Calculated properties

## In₂Te₅ (P1), substitutional Mn impurity at the In site (site 2 of 2), 1 in every 8 substituted
DFT-LDA results
remark: doubtful: it includes the strain energy of another functional's geometry
substitution energy: 1.24 eV

## HfZr3 (Pmm2)
HISS results
density of states within about 0.4 eV of the Fermi level: 0.597 states/eV per atom

## BaHfSe3 (Cmcm), (010) surface, 10.7 Å film
MACE-MPA-0 (machine-learned potential) results
surface energy: 0.21 J/m²

## RuPdGaAl (Pmmm), neutral Ru-on-Pd antisite, 32-atom cell
r2SCAN meta-GGA results
density of states within about 0.4 eV of the Fermi level: 0.206 states/eV per atom